Simulation summary

Crystal, Space group, Case, Method, Remark, Result, expt.
tetragonal Ba2AgSbO6, "I4/m, no. 87", -, HSE03, -, electron effective mass 4.07 m_e, -
AuCoF6, -, "Rh dopant on a Co site in a sheet, 1 in 4", r2SCAN meta-GGA, -, ionization potential 7.90 eV, -
HfCuGe2, P4/nmm, "(100) surface, 7.5 Å film", DFT (PBEsol), -, density of states within about 0.2 eV of the Fermi level 0.648 states/eV per atom, -
FeCo4Ir7, P2/m, -, r2SCAN meta-GGA, -, bulk modulus 278 GPa, -
monoclinic Ba2AgCu, "P21/m, no. 11", -, PET-OMAD-S (machine-learned potential), -, formation energy -0.06 eV/atom, -
monoclinic vanadium pentoxide, "P21/c, no. 14", "ultrathin sheet, 2 layers", N12, -, theoretical band gap 2.35 eV, bulk V2O5 (Pmmn): band gap = 2.24 eV (single crystal)
rhombohedral Te4O9, "R-3, no. 148", "Bi dopant on a Te site (6-fold site), 1 in 8", rev-vdW-DF2, doubtful, substitution energy 2.01 eV, -
monoclinic Pt2Ni3B2, "C2/m, no. 12", "(110) surface, 8.4 Å film", r2SCAN meta-GGA, -, theoretical band gap 0.00 eV, -
tetragonal Rh2Pt3, "I4/mmm, no. 139", "neutral Pt vacancy (next to 4 Pt and 8 Rh), 45-atom cell, Rh-rich", DFT (PBEsol), -, formation energy 1.49 eV, -
monoclinic ordered CdSe0.25S0.5Te0.25, "Cm, no. 8", -, Stillinger-Weber (force field), -, volume 27.7 Å³/atom, -
monoclinic Ru4IrRh3Co2, "C2, no. 5", -, DFT (PBEsol), -, magnetic moment 0.16 μB/atom, -
orthorhombic Zr3Ni4Ge4, "Immm, no. 71", -, DFT (PBEsol), -, density of states within about 0.4 eV of the Fermi level 0.440 states/eV per atom, -